Simulation summary

oxidation by aqueous H₂O₂ of the Si–Si bond in silicon modeled as a SiF₃–Si(SiH₃)₃ cluster, explicit solvation by 3 extra waters, 1 molar etchant, oxidation in more than one elementary step by ωB97M-V/C-PCM//B3LYP-D4 (remark: this method missed its lab check; the change with temperature is unreliable) → log10 of the Eyring rate constant per bond (s⁻¹) at 80 °C and 1 M etchant 1.2
the aqueous cleavage of the Ge-Si bond of Ge(SiH3)(OH)2-SiH3 (a cluster model of SiGe) by F⁻, no further explicit waters, etchant at 1 mol/L, associative path by PBE0-D3(BJ)/SMD//B3LYP-D4 (remark: this method missed its lab check; the change with temperature is unreliable; with so few waters the separated reactants lie too high, so the etchant seems too reactive; ωB97M-V's barriers for Ge and SiGe are far above those from measured etch rates) → log10 of the Eyring rate constant per bond (s⁻¹) at 80 °C and 1 M etchant 1.9